Calculated properties

r2SCAN predicts that Li₅NbO₅ (C2/c) (at 300 K) has a frequency below which heat is carried (50%) of 73 cm-1 and a frequency below which heat is carried (90%) of 205 cm-1.
r2SCAN+U gives CaCrP₂O₇ (P1̄) (at 300 K) a median free path (heat carriers) of 6.0 nm, a median speed (heat carriers) of 2.8 km/s and a median lifetime (heat carriers) of 2.1 ps.